At the CCSD(T)//ωB97X-D3(BJ) level, the gas-phase dissociative electron attachment e⁻ + SiMe3(NEt2) → SiMe3⁻ + NEt2 (remark: not checked against measurements) shows a 0 K thermochemical limit for the reaction of 3.19 eV.
At the CCSD(T)//ωB97X-D3(BJ) level, F atom elimination from BF₂(NH₂) upon gas-phase electron capture to leave the BF(NH₂)⁻ anion (remark: not checked against measurements) shows a 0 K thermochemical limit for the reaction of 6.84 eV.
According to ωB97M-V//ωB97X-D3(BJ), the gas-phase dissociative electron attachment e⁻ + TiF2(NH2) → TiF2 + NH2⁻ (remark: not checked against measurements) has a 0 K thermochemical limit for the reaction of 3.40 eV.
According to B2GP-PLYP-D3(BJ)//ωB97X-D3(BJ), the gas-phase dissociative electron attachment e⁻ + GaH(OH) → GaH⁻ + OH (remark: not checked against measurements) has a 0 K thermochemical limit for the reaction of 2.91 eV.
According to PBE0-D3(BJ)//ωB97X-D3(BJ), the gas-phase dissociative ionization e⁻ + IrCp(CO)(N2) → Ir(CO)(N2)⁺ + Cp + 2 e⁻ (remark: not checked against measurements) has a 0 K thermochemical limit for the reaction of 11.81 eV.
At the B2GP-PLYP-D3(BJ)//ωB97X-D3(BJ) level, the gas-phase dissociative ionization e⁻ + AlH2Ph → AlH2⁺ + Ph + 2 e⁻ (remark: not checked against measurements) shows a 0 K thermochemical limit for the reaction of 11.07 eV.
According to B2GP-PLYP-D3(BJ)//ωB97X-D3(BJ), the gas-phase ion-pair formation e⁻ + Si(SiMe3)Cl3 → Si(SiMe3)Cl2⁺ + Cl⁻ + e⁻ (remark: not checked against measurements) has a 0 K thermochemical limit for the reaction of 7.76 eV.
According to B2GP-PLYP-D3(BJ)//ωB97X-D3(BJ), the gas-phase dissociative ionization e⁻ + RuCpH(CO)2 → RuH(CO)2 + Cp⁺ + 2 e⁻ (remark: not checked against measurements) has a 0 K thermochemical limit for the reaction of 13.18 eV.
At the CCSD(T)//ωB97X-D3(BJ) level, the gas-phase dissociative electron attachment e⁻ + 4-MeC6H4NH2 → C7H8N (SMILES Cc1ccc([NH])cc1) + H⁻ (parent molecule: 4-methylaniline) (remark: not checked against measurements) shows a 0 K thermochemical limit for the reaction of 3.11 eV.
According to PBE0-D3(BJ)//ωB97X-D3(BJ), the gas-phase dissociative electron attachment e⁻ + TeH(iPr) → TeH + iPr⁻ (remark: not checked against measurements) has a 0 K thermochemical limit for the reaction of 2.40 eV.
At the ωB97M-V//ωB97X-D3(BJ) level, the gas-phase dissociative electron attachment e⁻ + GeMe(OMe)3 → GeMe(OMe)2 + OCH3⁻ (remark: not checked against measurements) shows a 0 K thermochemical limit for the reaction of 2.45 eV.
At the CCSD(T)//ωB97X-D3(BJ) level, the gas-phase dissociative electron attachment e⁻ + AsH2(iPr) → AsH(iPr)⁻ + H (remark: not checked against measurements) shows a 0 K thermochemical limit for the reaction of 2.01 eV.
According to ωB97M-V//ωB97X-D3(BJ), the gas-phase dissociative electron attachment e⁻ + iPrOH → (CH3)2COH⁻ + H (parent molecule: isopropanol) (remark: not checked against measurements) has a 0 K thermochemical limit for the reaction of 4.04 eV.
At the PBE0-D3(BJ)//ωB97X-D3(BJ) level, the gas-phase ion-pair formation e⁻ + CH2FBr → CHFBr⁺ + H⁻ + e⁻ (remark: not checked against measurements) shows a 0 K thermochemical limit for the reaction of 11.84 eV.
At the r2SCAN-D4//ωB97X-D3(BJ) level, the gas-phase dissociative electron attachment e⁻ + Sn(OH)3 → Sn(OH)2⁻ + OH (remark: not checked against measurements) shows a 0 K thermochemical limit for the reaction of 1.27 eV.
At the PBE0-D3(BJ)//ωB97X-D3(BJ) level, the gas-phase dissociative ionization e⁻ + Si(OMe)3(O2CH) → Si(OMe)2(O2CH) + OCH3⁺ (rearranged) + 2 e⁻ (remark: not checked against measurements) shows a 0 K thermochemical limit for the reaction of 12.10 eV.